GaCl adsorbate on the clean (111) surface of copper, coverage 1.14 per nm², intact; r²SCAN+rVV10; E_def,surf: 0.02 eV; molecular deformation energy on adsorption: 0.04 eV; interaction energy between the deformed adsorbate and the deformed surface: -1.94 eV; non-local dispersion part of the adsorption energy: -0.25 eV; adsorption ΔZPE: 0.03 eV; maximum harmonic frequency of the adsorbate: 431 cm-1